Calculated properties

r2SCAN molecular dynamics gives a knocked-on germanium atom in germanium (Fd-3m) (one simulation of a primary knock-on atom with 4 bonds to germanium, 0 K cell of 144 atoms, launched with 32.6 eV roughly 3° off [110] and 37° from head-on toward a bonded neighbor, launch line passing 0.2 Å from the germanium atom 4.0 Å ahead) an excess potential energy over the defect-free crystal at t = 666.6 fs of 14.86 eV, an excess potential energy over the defect-free crystal at t = 1000.85 fs of 11.76 eV and an excess potential energy over the defect-free crystal at t = 1495.85 fs of 8.96 eV. ωB97X-D3(BJ) predicts that gaseous BCl2(acac)⁻ (doublet, anion of: (acetylacetonato)dichloroborane) has a zero-point energy EZP of 3.233 eV. PBEsol ΔSCF on r2SCAN+rVV10 geometries gives a Cl atom (in ClMoO2; bonded to Mo; accepting an H bond from N) of the adsorbed product of the step N-H* + MoO2Cl2 → N-MoO2Cl* + HCl on aminated (001)-oriented monoclinic HfO2 with surface densities of 3.8 nm⁻² for bridging NH2 and 3.8 nm⁻² for bridging OH (coverage 0.95 × 10¹⁴ cm⁻²) (remark: not checked against measurements; the surface is metastable, as it has a lower form; the product may have lower forms) an EB(Cl 2p3/2) − EB(Cl 2p3/2, Cl bonded to Mo in MoO2Cl2 gas) of -3.60 eV. ωB97M-V//ωB97X-D3(BJ) predicts that gaseous LaEtCl2 (name: dichloro(ethyl)lanthanum) (remark: not checked against measurements) has a first vertical ionization energy of 8.63 eV, an adiabatic ionisation potential (AIP) of 7.61 eV, a vertical first electron affinity of 0.69 eV, an adiabatic electron affinity Eea of 0.88 eV and an anion vertical detachment energy of 1.08 eV. ωB97M(2)//PBE0-D3(BJ) gives the gas-phase reaction Mg(acac)2(py) → Mg(acac)2 + pyridine (acac: acetylacetonato, py: pyridine) (remark: not checked against measurements) a ΔH_diss(298 K) of the bond of 64.4 kJ mol⁻¹. transition-state theory on RPBE//r2SCAN+rVV10 gives the reaction SiCl4(g) → SiCl3* + Cl* (dissociative adsorption; SiCl3 goes to the C atom and Cl to the Si atom) at an atom of a step's edge and the lower terrace's nearest (bare Si and bare C) on otherwise H-covered 4H-SiC(000-1) with bilayer steps (2.62 nm² cell) (remark: r2SCAN+rVV10 missed its lab check on barriers) a log10 r (r in s⁻¹ per free site), from the gas phase at 1 Torr and 1100 °C of -3.1, a log10 r (r in s⁻¹ per free site), from the gas phase at 1 Torr and 1350 °C of -2.3 and a log10 r (r in s⁻¹ per free site), from the gas phase at 1 Torr and 1600 °C of -1.8. r²SCAN gives Ti-site Ni at the (011) twin boundary in the C54 phase of TiSi2 (substituting on the most open Ti site, one solute atom per 1.13 nm², with a the shortest axis and c the longest) (remark: not checked against measurements) an E_seg vs. substitutional solute in bulk TiSi2 (E_seg < 0: segregation favored) of -0.10 eV. r2SCAN+rVV10//rev-vdW-DF2 gives the reaction Si(CH3)(OC(CH3)(CHC(CH3)(O)))* → acac* + SiCH3* on Cu(111) (acac: acetylacetonate) (remark: the same calculation in rev-vdW-DF2 missed its lab check) an activation barrier relative to the adsorbed reactant of 0.61 eV.